Simulation summary

| Formula | Case | Method | Remark | ⁶⁷Zn quadrupolar coupling constant C_Q [MHz] | Voronoi spin population of the atom [electrons] |
|---|---|---|---|---|---|
| B4 zinc oxide | sulfur at the oxygen position, charge +1, spin 1/2, about C1 symmetry, nucleus: Zn with 3 O at 1.95 to 1.96 Å and 1 S at 2.27 Å, 2.27 Å from the atom with the most spin | r2SCAN on HSE06 geometries | this charge is never the stable one; not fully relaxed; probably depends on the cell's size; sensitive to the k-mesh | 12.1 | 0.005 |